NbVO5 (niobium vanadium oxide) (Cm, No. 8), +2.4% isotropic strain within the (010) plane by PBEsol → volume per atom 13.4 A^3/atom
B3 BeSe by PBE+D3(BJ) → volume per atom 16.7 A^3/atom
AgMnO2 (silver manganese oxide) (Cmcm, No. 63), +1% isotropic strain within the (001) plane by MACE-MPA-0 (machine-learned potential) → volume per atom 13.6 A^3/atom
Au2Mn2OF6 (Fd-3m) by PBE+U → volume per atom 14.0 A^3/atom